First-principles data

amorphous MoO3 with 4.1 OH per nm² (a model of molybdenum's native oxide) versus methylated amorphous SiO2 (a model of SiOCH), with 2.8 Si-CH3 and 1.4 OH per nm², initial uptake of bis(ethylcyclopentadienyl)ruthenium with no inhibitor, precursor at 10 Pa
functional: transition-state theory on HSE06-D3(BJ)//r2SCAN+rVV10 (no better than guessing on published processes)
remark: r2SCAN+rVV10 missed its lab check on sticking probabilities; first steps on ideal surfaces, not a film's selectivity; one patch of a glass that a learned potential made; the limits are for a further step that takes 1 s or no time; the slab may have a lower form; this approach missed its lab check on selectivity; uptake on SiOCH may be too high
lower limit of log10 of the uptake rate on oxidised Mo over that on SiOCH at 150 °C: 19.5
lower limit of log10 of the uptake rate on oxidised Mo over that on SiOCH at 250 °C: 13.1
upper limit of log10 of the uptake rate on oxidised Mo over that on SiOCH at 150 °C: 22.8
upper limit of log10 of the uptake rate on oxidised Mo over that on SiOCH at 250 °C: 18.4